Calculated properties

rhombohedral Sn₄SSeTe₂ (R-3m, rhombohedral) / DFT-PBEsol / heat of formation: -0.4 eV per atom
monoclinic Ga₂AlP₂As (Cm, monoclinic), uniaxially strained by +1.6% along [100], zero transverse strain / DD-PBE0 / computed band gap Eg: 1.9 eV
MgCdSe2 (P-4m2), -3.6% biaxial strain in the (001) plane, other dimensions held / DFT (LDA) / computed band gap Eg: 1.7 eV
ScAlN2 (R3m), +2% biaxial strain in the (0001) plane / DFT (r2SCAN) (remark: without LO-TO splitting) / highest optical phonon frequency at Γ: 692 cm⁻¹
NaVOBr3Cl (P1) / PBEsol+DMFT / largest lasting magnetic moment of any d shell in the paramagnetic regime: 0.036 μ_B / maximum instantaneous local moment of a d shell: 1.566 μ_B
trigonal NaAgPtF₆ (P312, trigonal) / DFT (r2SCAN) / wavenumber of the lowest-lying optical phonon at the Brillouin zone centre (negative if imaginary): -35.24 cm⁻¹
rhombohedral Mg₃Sc₂O₆ (R3m, rhombohedral) / GAM / hole effective mass (harmonic mean over directions): 1.408 m0
In4Se3S (R3m), +1% uniaxial strain along [11-20] / r2SCAN+D3(BJ)-ATM / atomic volume: 29 Å3/atom